- 2H-AlN, Ge incorporated on the Al sublattice next to Si incorporated on the Al sublattice (Ge_Al–Si_Al), q = +1, S = 1/2, approximate Cs symmetry: hybrid DFT (HSE06) (remark: this charge is never the stable one) summed spin population Σρ(Al) 0.10 electrons, summed spin population Σρ(Ge) 0.32 electrons, summed spin population Σρ(N) 0.56 electrons, summed spin population Σρ(Si) 0.02 electrons
- θ-Al2O3 (space group C2/m), Hf on Al's site next to Si on Al's site, charge +1, spin 1/2, on the Al site with 4 O at a mean 1.77 Å and the Al site with 6 O at a mean 1.93 Å, about Cs symmetry: PBEsol on HSE06 geometries (remark: this charge is never the stable one) summed spin population Σρ(Al) 0.24 electrons, summed spin population Σρ(Hf) 0.36 electrons, summed spin population Σρ(O) 0.39 electrons, summed spin population Σρ(Si) 0.00 electrons